Calculated properties

transition-state theory on RPBE//r²SCAN+rVV10 gives the reaction H* + H* → H2(g) (recombinative desorption) at the two atoms of the upper terrace's last dimer (Si-H and Si-H) on Si(001)-(2×1):H with rebonded SB steps (lateral cell area of 4.73 nm²) (remark: r2SCAN+rVV10 missed its lab check on barriers; a bare dimer is flat rather than buckled in some state) a base-10 logarithm of the barrier-crossing rate constant in s⁻¹ at 400 °C of -4.4, a base-10 logarithm of the barrier-crossing rate constant in s⁻¹ at 600 °C of -0.2, a base-10 logarithm of the barrier-crossing rate constant in s⁻¹ at 800 °C of 2.3 and a base-10 logarithm of the barrier-crossing rate constant in s⁻¹ at 1000 °C of 4.1.